Computed values

1. non-crystalline InGaZnO4 formed by cooling at 3 kelvin per picosecond, O atom (bonded to 1 In and 3 Zn; 2.70 Å from the defect) at interstitial H (charge -1; as H on metal; nearest metals Zn at 1.7 Å, Ga at 1.8 Å, Ga at 3.0 Å, Zn at 3.3 Å and Ga at 3.3 Å): LAK on r2SCAN geometries (remark: such values missed their lab check; a learned potential made the glass; usually not the lowest form at this charge; includes a lasting rearrangement of the glass) ¹⁷O quadrupole coupling constant (C_Q) -0.99 MHz